Ta2O3 [P4/mmm, no. 123] was studied in r2SCAN, where its shear modulus equals 83 GPa and its Young's modulus equals 221 GPa. Within r²SCAN+rVV10, potassium bismuth sulfide (KBiS2) [R-3m, no. 166] is found to have a shear modulus of 27 GPa and a Young's modulus of 67 GPa. Within r²SCAN+D4, Bi(HSeO3)(SeO3) [Cmc21, no. 36] is found to have a shear modulus of 7 GPa and a Young's modulus of 18 GPa. Within r²SCAN+U+rVV10, CuReO4 [P-1] is found to have a shear modulus of 15 GPa and a Young's modulus of 42 GPa. Sc7Hf12TiMo4N24 [P1, no. 1] was studied in r2SCAN, where its shear modulus equals 164 GPa and its Young's modulus equals 407 GPa. W2Ru5SiB2 [P4/mbm, no. 127] was studied in r2SCAN, where its shear modulus equals 190 GPa and its Young's modulus equals 478 GPa. Ni3Pt6InSn2Sb6 [Cmcm] was studied in r2SCAN, where its shear modulus equals 45 GPa and its Young's modulus equals 122 GPa. CsMoReO7 [Cc, no. 9] was studied in r²SCAN+U+rVV10, where its shear modulus equals 16 GPa and its Young's modulus equals 42 GPa. Within r²SCAN+U, BaLa2NiO5 [Immm, no. 71] is found to have a shear modulus of 54 GPa and a Young's modulus of 141 GPa. Within r²SCAN+rVV10, magnesium tin nitride (MgSnN2) [I41/amd, no. 141] is found to have a shear modulus of 138 GPa and a Young's modulus of 329 GPa. Na3SrNb4O12 [Im-3, no. 204] was studied in r2SCAN, where its shear modulus equals 103 GPa and its Young's modulus equals 250 GPa. Within r²SCAN+rVV10, Rb4Y2CdHfO8 [P312, no. 149] is found to have a shear modulus of 48 GPa and a Young's modulus of 124 GPa.